Calculated properties

uncovered W(100) substrate, one impact of a neutral 8 eV He atom, incident along the normal, on a line that passes 1.21 Å from W at the top and 1.58 Å from W at the top, slab at 0 K
functional: r2SCAN molecular dynamics
remark: not checked against measurements; one trajectory, not a mean
final translational energy E$_f$ of scattered He: 7.03 eV
fraction of incident energy retained by the reflected He: 87.8 %
exit angle of the scattered He from the surface normal: 34 deg
total scattering angle of reflected He with respect to the incident beam direction: 146 deg